tetragonal Ag2 In5 (space group I4/mmm, #139) by r2SCAN -> plasma frequency 7.79 eV, rms Fermi velocity 11.9 ×10⁵ m/s, resistivity times mean free path 10.3 ×10⁻¹⁶ Ω m², lowest plasma frequency 7.08 eV, highest plasma frequency 8.13 eV, resistivity times mean free path along best axis 9.57 ×10⁻¹⁶ Ω m²
tetragonal Al1 Cu4 Zn3 (space group I4/mmm, #139) by r2SCAN -> plasma frequency 8.51 eV, rms Fermi velocity 12.9 ×10⁵ m/s, resistivity times mean free path 9.08 ×10⁻¹⁶ Ω m², lowest plasma frequency 7.93 eV, highest plasma frequency 8.78 eV, resistivity times mean free path along best axis 8.43 ×10⁻¹⁶ Ω m²
Sc3Pd2AuIn3 (space group P-62m) by r2SCAN -> plasma frequency 3.13 eV, rms Fermi velocity 4.03 ×10⁵ m/s, resistivity times mean free path 23.8 ×10⁻¹⁶ Ω m², lowest plasma frequency 1.95 eV, highest plasma frequency 4.67 eV, resistivity times mean free path along best axis 11.9 ×10⁻¹⁶ Ω m²
Y2InSn (space group Amm2) by r2SCAN -> plasma frequency 3.36 eV, rms Fermi velocity 4.19 ×10⁵ m/s, resistivity times mean free path 19.2 ×10⁻¹⁶ Ω m², lowest plasma frequency 2.09 eV, highest plasma frequency 4.57 eV, resistivity times mean free path along best axis 10.4 ×10⁻¹⁶ Ω m²
PrGa (space group Cmcm) by r2SCAN -> plasma frequency 2.87 eV, rms Fermi velocity 3.20 ×10⁵ m/s, resistivity times mean free path 21.2 ×10⁻¹⁶ Ω m², lowest plasma frequency 2.46 eV, highest plasma frequency 3.38 eV, resistivity times mean free path along best axis 15.4 ×10⁻¹⁶ Ω m²
orthorhombic K2 Pd1 S4 V1 (space group Fddd, #70) by r2SCAN+rVV10 -> plasma frequency 1.06 eV, rms Fermi velocity 1.27 ×10⁵ m/s, resistivity times mean free path 65.4 ×10⁻¹⁶ Ω m², lowest plasma frequency 0.77 eV, highest plasma frequency 1.41 eV, resistivity times mean free path along best axis 35.5 ×10⁻¹⁶ Ω m²
NbPd14Ag (space group P4/mmm) by r2SCAN -> plasma frequency 3.94 eV, rms Fermi velocity 3.39 ×10⁵ m/s, resistivity times mean free path 12.7 ×10⁻¹⁶ Ω m², lowest plasma frequency 3.39 eV, highest plasma frequency 4.19 eV, resistivity times mean free path along best axis 12.0 ×10⁻¹⁶ Ω m²
monoclinic As1 Bi1 Co1 (space group P21/c, #14) by r2SCAN -> plasma frequency 1.42 eV, rms Fermi velocity 3.79 ×10⁵ m/s, resistivity times mean free path 96.8 ×10⁻¹⁶ Ω m², lowest plasma frequency 0.81 eV, highest plasma frequency 1.72 eV, resistivity times mean free path along best axis 74.0 ×10⁻¹⁶ Ω m²
tetragonal N1 V1 W1 (space group P4/nmm, #129) by r2SCAN -> plasma frequency 3.49 eV, rms Fermi velocity 3.61 ×10⁵ m/s, resistivity times mean free path 16.0 ×10⁻¹⁶ Ω m², lowest plasma frequency 2.38 eV, highest plasma frequency 3.92 eV, resistivity times mean free path along best axis 13.4 ×10⁻¹⁶ Ω m²
NiRh2Sn4 (space group C2/m) by r2SCAN -> plasma frequency 4.20 eV, rms Fermi velocity 5.84 ×10⁵ m/s, resistivity times mean free path 17.0 ×10⁻¹⁶ Ω m², lowest plasma frequency 3.23 eV, highest plasma frequency 4.65 eV, resistivity times mean free path along best axis 14.1 ×10⁻¹⁶ Ω m²
Ni6IrZn (space group P4/mmm) by r2SCAN -> plasma frequency 5.31 eV, rms Fermi velocity 4.03 ×10⁵ m/s, resistivity times mean free path 8.74 ×10⁻¹⁶ Ω m², lowest plasma frequency 4.92 eV, highest plasma frequency 5.50 eV, resistivity times mean free path along best axis 7.78 ×10⁻¹⁶ Ω m²
monoclinic Al2 Au5 Zn2 (space group C2/m, #12) by r2SCAN -> plasma frequency 7.01 eV, rms Fermi velocity 11.1 ×10⁵ m/s, resistivity times mean free path 11.7 ×10⁻¹⁶ Ω m², lowest plasma frequency 6.78 eV, highest plasma frequency 7.38 eV, resistivity times mean free path along best axis 10.8 ×10⁻¹⁶ Ω m²
hexagonal Ir2 Mg3 Pt1 Y3 (space group P-62m, #189) by r2SCAN -> plasma frequency 2.90 eV, rms Fermi velocity 3.32 ×10⁵ m/s, resistivity times mean free path 22.3 ×10⁻¹⁶ Ω m², lowest plasma frequency 2.58 eV, highest plasma frequency 3.45 eV, resistivity times mean free path along best axis 14.8 ×10⁻¹⁶ Ω m²
B2 LuZn (space group Pm-3m, #221) by r2SCAN -> plasma frequency 5.12 eV, rms Fermi velocity 5.75 ×10⁵ m/s, resistivity times mean free path 11.1 ×10⁻¹⁶ Ω m²
Ag2Cl2F (space group Cc) by r2SCAN -> plasma frequency 1.62 eV, rms Fermi velocity 1.94 ×10⁵ m/s, resistivity times mean free path 39.5 ×10⁻¹⁶ Ω m², lowest plasma frequency 1.20 eV, highest plasma frequency 1.99 eV, resistivity times mean free path along best axis 29.1 ×10⁻¹⁶ Ω m²
tetragonal In4 Mg1 (space group P4/mmm, #123) by r2SCAN -> plasma frequency 7.42 eV, rms Fermi velocity 11.6 ×10⁵ m/s, resistivity times mean free path 10.9 ×10⁻¹⁶ Ω m², lowest plasma frequency 6.91 eV, highest plasma frequency 7.66 eV, resistivity times mean free path along best axis 10.4 ×10⁻¹⁶ Ω m²